PET-OMat-S (machine-learned potential) gives a La atom occupying a Lu lattice site (La_Lu) in cubic CLu₃Tl (space group #221) (1 in 24) a substitution energy E_sub of 0.9 eV. r2SCAN meta-GGA gives Nb substituting for Si (site 2 of 5) in 15R-SiC (space group R3m) (1 in 20) a cell spin magnetic moment of 0.985 Bohr magnetons and a highest spin magnetic moment among all atomic sites of 0.431 Bohr magnetons. GGA-PBEsol predicts that a neutral Cd-site vacancy (V_Cd) (site 1 of 6) in rhombohedral Cd₆HgSe₇ (space group #160) (42-atom cell) has a calculated gap between the highest occupied and lowest unoccupied levels of 0.000 eV. PET-OMat-S (machine-learned potential) predicts that a S atom occupying a Se lattice site (S_Se) (site 4 of 7) in monoclinic Pb₆Se₇Sn₂Te (space group #6) (1 in 14) has a substitution energy E_sub of 0.1 eV. DFT-LDA predicts that Ga substituting for Sn in SnGeSi2O8 (space group P2/m) (1 in 4) (remark: doubtful: it includes the strain energy of another functional's geometry) has a substitution energy E_sub of -0.3 eV. MACE-MPA-0 (machine-learned potential) predicts that a neutral Ni-site vacancy (V_Ni) (next to 2 Hf, 9 Ni and 1 P) in monoclinic HfNi₁₁P (space group #12) (26-atom cell, from the pure elements) has a ΔEf of 1.1 eV. rev-vdW-DF2 predicts that a neutral Al-site vacancy (v_Al) in tetragonal Al₂TiV (space group #123) (36-atom cell) has a near-Fermi-level density of states (DOS, window half-width ≈ 0.4 eV) of 0.846 states/eV per atom. DFT-LDA predicts that trigonal Mo₃N₆W₂Zr (space group #149) (remark: doubtful: it includes the strain energy of another functional's geometry) has an E_f of -1.2 eV atom⁻¹.